compound & space group & functional & result \\
\hline
Na2In2Te3Se & C2 & r²SCAN+rVV10 & Te 5p-band center vs. VBM (occupied states) -1.45 eV; occupation n_4p per Se atom 4.8; Se 4p-band center vs. VBM (occupied states) -1.87 eV \\
MgCu2-type Al₂Sr & Fd3̄m & r2SCAN & occupation n_3p per Al atom 2.5; EF-referenced center of mass of the occupied Al 3p partial DOS -2.44 eV \\
TaRaF₇ & P2₁/m & r2SCAN & effective mass of electrons 17.00 m₀ \\
RuFeBaP₂ & I4̄m2 & r2SCAN & bulk elastic modulus 81 GPa \\
Ba2InMoO6 & I4/mmm & r²SCAN+U & TN 11 K; mean-field ordering temperature 28 K; Curie–Weiss temperature -30 K; bandwidth of spin-wave excitations 14 meV; maximum spin wave speed c_max 9.1 km s⁻¹ \\
POF & Pna21 & r²SCAN+rVV10 & effective mass of electrons along the crystallographic c axis 0.66 m₀; me*[100] 1.4 m₀; electron effective mass along b 2.0 m₀ \\
GaNaTe₂ & I4/mcm & r²SCAN+rVV10 & size of the Ga NMR quadrupolar coupling CQ 3.44 MHz; maximum gallium nuclear quadrupole resonance (NQR) frequency 1.72 MHz; Vzz at the Te nucleus -35.0 ×10²¹ V/m²; EFG asymmetry (Te) 0.48 \\
RuCoLa₂O₈ & P1̄ & r²SCAN+U shifted to the HSE06 gap & long-wavelength refractive index 3.14; ε_inf 9.85; refractive index n (λ = 589 nm) 3.70; double refraction at long wavelengths 0.678; optical anisotropy Δn (589 nm) 1.110; direct optical absorption onset E_onset at 1 μm⁻¹ 1.18 eV \\
NiPdF5 & P-1 & r²SCAN+U & mean Bader basin volume V_Bader of Ni 8.9 Å³; mean Bader basin volume V_Bader of Pd 12.7 Å³; mean Bader basin volume V_Bader of F 14.2 Å³ \\
CaIrAlSi2 & I-4m2 & r2SCAN & Re εr at 633 nm wavelength 7.7; imaginary part of the dielectric function at 633 nm 21 \\
C₈H₁₂MnN₂O₄S & Pmc2₁ & r²SCAN+rVV10 & occupation n_2p per C atom 2.8; C 2p-band center vs. VBM (occupied states) -5.62 eV; occupation n_2p per O atom 4.9; O 2p-band center vs. VBM (occupied states) -4.86 eV; occupation n_3p per S atom 1.2; S 3p-band center vs. VBM (occupied states) -8.05 eV \\
C₈H₁₀ & P2₁/c & r²SCAN+rVV10 & formation energy per atom -0.08 eV/atom \\
W₃Se₄S₂ & P6̄m2 & r²SCAN shifted to the HSE06 gap+SOC & calculated absorption onset relative to the band gap 0.80 eV; direct optical absorption onset E_onset at 10 μm⁻¹ 2.24 eV; absorption coefficient at 589 nm from direct transitions 6.8 per μm; ideal solar conversion efficiency of a 0.5 micron thick PV cell without phonon-assisted absorption 13.0 % \\
CuFr₂H₃ & C2/c & HSE06 & calculated Eg^dir 2.49 eV; calculated fundamental gap including spin–orbit effects 2.18 eV; calculated Eg^dir (with SOC) 2.46 eV \\
AlPd₆Mg₅ & Immm & r2SCAN & ħω_p 6.92 eV; root-mean-square Fermi velocity 8.70 ×10⁵ m/s; resistivity–mean free path product (ρλ) 9.29 ×10⁻¹⁶ Ω m²; lowest free-carrier plasma energy 6.56 eV; largest principal plasma frequency 7.30 eV; best-axis ρλ 8.54 ×10⁻¹⁶ Ω m² \\
Al₃Y₂ & Fdd2 & r2SCAN & (ρλ)_max (worst transport axis) 37.1 ×10⁻¹⁶ Ω m²; spin polarisation of the current 10 % \\